Formula; Space group; System; Method; Remark; net spin moment [Bohr magnetons per atom]
Fe4PdNi5; Pmmm; (110) surface, 8.2 Å film; DFT-HSE06; -; 1.70
FeMoO4Cl; P4/nmm, No. 129; isolated sheet, 1 layer thick; DFT-HSE06; not the ground state; 0.71